First-principles data

the aqueous reaction SiF3(N(CH3)2) + H2O → CH3(NHCH3) + SiF3(OH), undissociated molecules at 1 mol/L in pure water, no explicit solvent by LC-ωPBE-D3(BJ)/SMD//B3LYP-D4 (remark: checked against only a few measurements) => reaction Gibbs energy ΔrG at 25 °C -43.3 kJ/mol
transformation of SiHF(SiH3)2 plus HOCl into HCl plus SiHF(SiH3)(OSiH3) under aqueous conditions, undissociated species, c = 1 mol/L, pure H2O as implicit solvent only by ωB97M-V/SMD//B3LYP-D4 (remark: checked against only a few measurements) => reaction Gibbs energy ΔrG at 25 °C -442.7 kJ/mol, ΔrE (electronic) -449.9 kJ/mol